Calculated properties

tantalum [Im-3m, #229], [100] compression with full transverse and shear relaxation by DFT (r2SCAN) -> shortest Ta–Ta bond length at peak stress among bonds present in the unstrained crystal 2.86 Å, d_max(Ta–Ta) at peak stress over the neighbour pairs of the undeformed lattice 3.38 Å